| Compound | Symmetry | Theory | Remark | Mixing energy relative to Sn₃CGe₂ and Pb₃CGe₂ in the I4̄m2 structure [meV atom⁻¹] |
|---|---|---|---|---|
| SnPb₂CGe₂ | C2 | PBEsol+D3 | doubtful: it includes the strain energy of another functional's geometry | -1.986 |